Calculated properties

[optB88-vdW on rev-vdW-DF2 geometries] bare RuAl(110) surface, ordered monolayer of the phosphonic acid C7H9O3P (R-PO(OH)2 → RPO3H* + ½ H2, R = benzyl), areal density 3.19 nm⁻², 2-molecule supercell (remark: this kind of calculation missed its lab check; r2SCAN+rVV10's magnetism here may be an artefact; such changes were mostly too negative; noisy by about 0.05 eV): work function difference (coated minus uncoated) = -1.48 eV
[optB88-vdW on rev-vdW-DF2 geometries] bare AlN(10-10), ordered monolayer of the thiol C6HF5S (R-SH → RS* + H*, R = pentafluorophenyl, H* on a surface anion), 3.24 molecules per nm², 2 per cell (remark: this kind of calculation missed its lab check; such changes were mostly too negative): work function change upon coating (vacuum level shift, no band bending) = 0.61 eV
[optB88-vdW on rev-vdW-DF2 geometries] pristine (110) surface of rutile SnO₂, ordered monolayer of the thiol C11H24OS (R-SH → RS* + H*, R = 11-hydroxyundecyl, H* on a surface anion), areal density 2.33 nm⁻², 1-molecule supercell (remark: this kind of calculation missed its lab check; sensitive to the slab's thickness; such changes were mostly too negative): work function change upon coating (vacuum level shift, no band bending) = -0.28 eV
[optB88-vdW on rev-vdW-DF2 geometries] (111) face of bare aluminum, ordered monolayer of the phosphonic acid C11H26NO3P (R-PO(OH)2 → RPO3H* + ½ H2, R = 11-aminoundecyl), areal density 4.15 nm⁻², 2-molecule supercell (remark: this kind of calculation missed its lab check; such changes were mostly too negative; noisy by about 0.05 eV; a thicker slab binds a little more weakly): work function difference (coated minus uncoated) = -2.09 eV
[rev-vdW-DF2] (111) face of bare silver, ordered monolayer of the carboxylic acid C7H5F9O2 (R-COOH → RCOO* + ½ H2, R = 1H,1H,2H,2H-perfluorohexyl), areal density 3.47 nm⁻², 1-molecule supercell (remark: this kind of calculation missed its lab check; such changes were mostly too negative): work function difference (coated minus uncoated) = 1.40 eV
[r2SCAN+rVV10 on rev-vdW-DF2 geometries] bare Ru(0001), ordered monolayer of the alcohol C10H5F17O (R-OH → RO* + ½ H2, R = 1H,1H,2H,2H-perfluorodecyl), 2.27 molecules per nm², 1 per cell (remark: this kind of calculation missed its lab check; such changes were mostly too negative): work function difference (coated minus uncoated) = -0.06 eV
[optB88-vdW on rev-vdW-DF2 geometries] (111) face of bare platinum, ordered monolayer of the phosphonic acid C12H27O3P (R-PO(OH)2 → RPO3* + H2, R = dodecyl), areal density 3.75 nm⁻², 1-molecule supercell (remark: this kind of calculation missed its lab check; such changes were mostly too negative; noisy by about 0.05 eV): work function difference (coated minus uncoated) = -1.37 eV
[rev-vdW-DF2] (110) face of bare tungsten, ordered monolayer of the phosphonic acid C6H7O3P (R-PO(OH)2 → RPO3H* + ½ H2, R = phenyl), areal density 4.04 nm⁻², 2-molecule supercell (remark: this kind of calculation missed its lab check; such changes were mostly too negative; a ring has leant over, and binds through its carbons; a proton has passed between the heads, so the equation gives their average form): work function difference (coated minus uncoated) = -0.54 eV